Formula	Case	Theory	Remark	d$_{min}$(Ru_molecule–H_inhibitor) [Å]	Precursor Ru height above the top non-hydrogen atom of the undisturbed layer [Å]	net QTAIM (Bader) charge of the adsorbed species [e]
clean (100) surface of TiN	bis(ethylcyclopentadienyl)ruthenium adsorbed on a full inhibitor layer of acetylacetone (enol) (bound by Hacac → C5H7O2* + ½ H2; 3.4 per nm²), less one molecule per cell,, in-plane cell area 1.78 nm²	r²SCAN+rVV10	its electronic state is in doubt	3.08	3.3	0.01